cubic KOsCa$_{2}$O$_{6}$ (Fm$\bar{3}$m); PBE; crystal density 4.396 g/cc; average nearest-neighbor distance 2.157 Å; a 8.493 Å; average nearest-neighbor distance at the 6-coordinate K site 2.363 Å
BiNaRb2F6 (P4/mmm); PBEsol; crystal density 4.471 g/cc; average nearest-neighbor distance 2.357 Å; a 4.522 Å; cell length c 9.389 Å; average nearest-neighbor distance at the 17-coordinate Rb site 3.374 Å
hexagonal Y$_{2}$VAs$_{2}$O$_{2}$ (P$\bar{6}$m2), at p = 2.5 GPa; PBE; crystal density 5.598 g/cc; average nearest-neighbor distance 2.188 Å; average first-shell bond length around the As site 2.706 Å
cubic V$_{4}$CN$_{3}$ (Pm$\bar{3}$m); PBE; crystal density 6.085 g/cc; average nearest-neighbor distance 2.064 Å; a 4.128 Å; average nearest-neighbor distance at the 6-coordinate V site 2.064 Å
monoclinic HfSi$_{2}$N$_{4}$ (Pm); PBEsol; crystal density 5.650 g/cc; average nearest-neighbor distance 1.777 Å; a 7.803 Å; length of lattice vector b 3.057 Å; cell length c 7.895 Å; ∠(a, c) of the conventional cell 114.9 °
trigonal GaB$_{3}$As$_{4}$ (P3m1); PBEsol; crystal density 5.375 g/cc; average nearest-neighbor distance 2.114 Å; a 3.488 Å; cell length c 11.79 Å; average nearest-neighbor distance at the 4-coordinate B site 2.111 Å
trigonal MoPtS$_{4}$ (P$\bar{3}$m1); PBE+D3(BJ); crystal density 6.616 g/cc; average nearest-neighbor distance 2.418 Å; a 3.237 Å; cell length c 23.20 Å; average nearest-neighbor distance at the 6-coordinate Pt site 2.428 Å
Cu11Ni (P-6m2); PBE; crystal density 8.815 g/cc; average nearest-neighbor distance 2.555 Å; a 2.564 Å; cell length c 25.08 Å; average nearest-neighbor distance at the 12-coordinate Cu site 2.564 Å
monoclinic HfTi$_{3}$Si$_{3}$Ge (Pm); r2SCAN; crystal density 6.362 g/cc; average nearest-neighbor distance 2.524 Å; a 5.084 Å; length of lattice vector b 3.689 Å; cell length c 6.665 Å; ∠(a, c) of the conventional cell 90.47 °
cubic VPtSi (F$\bar{4}$3m); PBEsol; crystal density 9.480 g/cc; average nearest-neighbor distance 2.498 Å; a 5.769 Å; average nearest-neighbor distance at the 4-coordinate V site 2.498 Å
hexagonal GeC$_{3}$ (P$\bar{6}$m2); PBE+D3(BJ); crystal density 3.379 g/cc; a 2.957 Å; cell length c 7.050 Å
cubic Pb$_{2}$AsTaO$_{6}$ (Fm$\bar{3}$m); PBE; crystal density 9.035 g/cc; average nearest-neighbor distance 2.195 Å; a 8.259 Å; average nearest-neighbor distance at the 6-coordinate As site 2.133 Å